{"formula": "diamond cubic elemental silicon", "sg": "Fd-3m, #227", "case": "substitutional In impurity adjacent to a Fe interstitial, charge 0, spin 3/2, about C2v symmetry, nucleus: Si with 3 Si at 2.33 to 2.34 Å, 1 Fe at 2.45 Å and 1 In at 2.62 Å, 2.45 Å from the atom with the most spin, mean of 2 alike", "xc": "r²SCAN on HSE06 geometries", "net spin within the atom's Voronoi cell [electrons]": 0.094}